Compound, Space group, Case, experimental value, Functional, Remark, Mean electron mass [electron masses]
Mg1 O6 Zn1 Zr2, R3, -, -, GGA-PBE, -, 0.61
SiO2, P6222, +2% uniaxial strain along [0001], "SiO2 (amorphous): electron mass 0.5 m_e (film, tunnelling effective mass, thermally grown thin oxide, Fowler-Nordheim tunnelling)", GGA-PBEsol, -, 0.52
N2 O1 Ti2, Cmc2_1, "-3% equibiaxial strain in (100), other strain components zero", -, GGA-PBEsol, -, 1.24
K1 Na1 Nb2 O6, R3, -, -, GGA-PBEsol, -, 0.66
AgGaSeTe, Cc, -, -, GGA-PBEsol, doubtful: the gap is so narrow that the bands may be inverted, 0.04
SrCaC2O6, Pmc21, +1.5% biaxial strain in the (001) plane, -, r²SCAN+D4, -, 1.10
Ge1 Se1 Sn1 Te1, Pmn2_1, -, -, GLLB-SC, -, 0.24
NaLiNb2O6, R3, -1.6% uniaxial strain along [0001], -, GGA-PBEsol, -, 1.21
CuTaS3, Pnma, -1.5% uniaxial strain along [001], -, GLLB-SC, -, 0.94
CuPt-ordered In0.5Al0.5P, R3m, -2.4% (0001) biaxial strain, -, GGA-PBEsol, -, 0.30
ordered In0.5Al0.5N, P3m1, uniaxial strain ∥ [1-100]: +1.5%, -, PBE+D3(BJ), -, 0.15
ordered Mo0.5W0.5O3, P4mm, -1.2% (110) biaxial strain, -, GGA-PBEsol, "doubtful: the cells may differ in a second way, such as a distortion that only some of them made, so their differences needn't come from the stated change", 0.30
Pb2HfTiS6, Pmm2, at 6 GPa, -, GGA-PBEsol, doubtful, 0.36
ordered Hf0.75Zr0.25O2, P-42m, -1.5% (001) biaxial strain, -, r²SCAN, -, 1.01
h-BN, -, uniaxial strain ∥ [0001]: +1%, -, GLLB-SC, -, 0.69
Nb1 O10 Ta1 V2, Pm, [010]–[100] shear strain: +3.38%, -, r²SCAN, doubtful, 2.70